{"compound": "Mo(110) (clean surface)", "system": "reaction Mo(PhEt)2 → C16H19Mo* + H* (by C-H scission; Mo(PhEt)2 = bis(ethylbenzene)molybdenum) at a full inhibitor layer of bis(dimethylamino)dimethylsilane (bound by SiMe2(NMe2)2 → SiC6H17N2* + ½ H2; 2.0 per nm²), less one molecule per cell,, cell footprint 1.54 nm²", "method": "r2SCAN+rVV10", "remark": "not checked against measurements; a spectator ligand has slipped on or left its metal", "activation barrier relative to the adsorbed state [eV]": 0.03}
{"compound": "an O vacancy with added 2 F near the interface of amorphous Al2O3 on bixbyite In2O3(001)", "system": "5.2 Å into the amorphous Al2O3 from interface 1", "method": "hybrid DFT (HSE06)", "remark": "one site in one model; not checked against measurements", "binding energy of 2 F relative to free atoms (positive = bound), in charge state 0 before and after [eV]": 11.74}
{"compound": "bare RuAl(110)", "system": "O atom (in C2H5O; bonded to C, and to Al and Ru of the surface) of reacted Si(OEt)4 (split into C6H15O3Si (on Al and Ru) and C2H5O (on Al and Ru)), coverage 1.00 per nm²", "method": "PBEsol ΔSCF on r2SCAN+rVV10 geometries", "remark": "its lab check passed, but had no case like this; other products may be lower", "O 1s binding energy (referenced to the Fermi level, calibrated to one measured line) [eV]": 531.33}
{"compound": "gas-phase dissociative ionization e⁻ + GaCl2(Me-amd) → GaCl(Me-amd)⁺ + Cl + 2 e⁻", "system": "Me-amd: N,N'-dimethylacetamidinato", "method": "ωB97M-V//ωB97X-D3(BJ)", "remark": "not checked against measurements", "thermochemical reaction threshold ΔE(0 K) [eV]": 10.54}
{"compound": "gaseous Rh(EtCp)(CO)⁺", "system": "cation of: carbonyl(ethylcyclopentadienyl)rhodium", "method": "ωB97M-V//ωB97X-D3(BJ)", "ground state multiplicity M": 2}
{"compound": "polar orthorhombic (Pca21) ZrO2 with Sc on 6.25% of the cation sites and compensating vacancies on 1.56% of the O sites", "system": "(001) film at +2% biaxial strain, one quasi-random Zr30Sc2O63 cell, lowest unconstrained path found for polarization reversal in 32 formula units", "method": "DFT (LDA)", "remark": "not checked against measurements; the path passes a structure below both polar states", "switching barrier E_b [meV per formula unit]": 20.0}
{"compound": "amorphous SiO2 with a surface OH density of 4.1 nm⁻²", "system": "band of the Si-H stretch of SiH3 bonded to O (the higher in wavenumber of 2 such; 2 modes per cell) at the reacting site after the step O-H* + SiH3(NiPr2) → O-SiH3* + HNiPr2, cell covering 1.5 square nanometres", "method": "DFT-PBEsol", "remark": "one small patch, and a learned potential made the glass; the product may have lower forms", "bond length averaged over the stretching bonds [angstrom]": 1.491}
{"compound": "hexagonal La2O3", "space_group": "P-3m1", "system": "Al on La's site next to a vacancy of O, in its lowest form at each charge", "method": "hybrid DFT (HSE06)", "remark": "the supercell may bias an open shell's anisotropy; its two charges lie on unlike sites or axes; not checked against measurements", "(+1/0) charge transition level above the VBM at -1.5% hydrostatic volume change [eV]": 4.404, "(+1/0) charge transition level above the VBM at +1.5% hydrostatic volume change [eV]": 4.381, "CTL (+1/0) referenced to the valence band edge, -2% in-plane biaxial strain on (001) [eV]": 4.351, "CTL (+1/0) referenced to the valence band edge, +2% in-plane biaxial strain on (001) [eV]": 4.286, "defect level E(+1/0) − E_v in the most stable orientation, uniaxially stressed along [100] to -1% strain [eV]": 4.375, "defect level E(+1/0) − E_v in the most stable orientation, uniaxially stressed along [100] to +1% strain [eV]": 4.418}